DFT results

With vdW-DF3-opt2, we obtain for BN (No. 42) (under +4.5% shear between [100] and [010]) a calculated band gap of 3.32 eV. Measurements on unstrained BN (h-BN, P63/mmc) find a band gap of 6.1 eV.